Simulation summary

## Ruddlesden-Popper Sr3Fe2O6 [I4/mmm], -2.4% biaxial strain in the (110) plane
rigid-ion Morse (force field) results
E(ε) − E(0): 13.08 meV per atom
⟨σ∥⟩ (tension positive): -6.532 GPa

## ordered CaBr1.5Cl0.5 [Pm], +2.4% uniaxial strain along [001]
MACE-MPA-0 (machine-learned potential) results
E(ε) − E(0): 1.017 meV per atom
σ (uniaxial, tension positive): 0.436 GPa